Calculated properties

ZnB2CrO6 in R-3, neutral B vacancy, 40-atom cell by DFT (PBEsol) → electronic density of states near the Fermi level (within about 0.4 eV) 0.153 states/eV per atom, spin polarisation in the vicinity of the Fermi level 99.89 %, net spin magnetic moment per cell 5 μ_B, largest local spin magnetic moment μ_spin 1.818 μ_B
fluorite-type cobalt disilicide, substitutional Ga impurity at the Co site (GaCo), 1 in every 8 substituted by DFT (PBEsol) → electronic density of states near the Fermi level (within about 0.4 eV) 0.241 states/eV per atom